Ge2Pd3Pt in C2/c, #15, Ge-site Sb, 1/8 substitution by HSE06 (remark: doubtful: it includes the strain energy of another functional's geometry) → energy of substitution 0.69 eV
InO6ScZn3 in R3m, #160, Zn-site Au (site 3 of 3), 1/9 substitution by HSE06 (remark: doubtful: it includes the strain energy of another functional's geometry) → energy of substitution 4.83 eV
ThSi2-type YSi2 in I41/amd, Pb substituting for Y, 1 in 10 by WC (remark: doubtful: it includes the strain energy of another functional's geometry) → energy of substitution 3.74 eV
As2Cd in I4122, #98, Cd-site Ta, 1/8 substitution by AM05 (remark: doubtful: it includes the strain energy of another functional's geometry) → energy of substitution 2.46 eV
CuN2P in I-42d, #122, Cu-site Nb, 1/10 substitution by r²SCAN → energy of substitution 3.03 eV
orthorhombic InLaO3, La-site Ca, 1/8 substitution by AM05 (remark: doubtful: it includes the strain energy of another functional's geometry) → energy of substitution 3.67 eV
YMnCrSi2 in I-4m2, La substituting for Y, 1 in 5 by r²SCAN (remark: doubtful: it includes the strain energy of another functional's geometry) → energy of substitution 0.11 eV
AgCuSc4 in P4/mmm, #123, Cu-site Pt, 1/4 substitution by HSE06 → energy of substitution -2.56 eV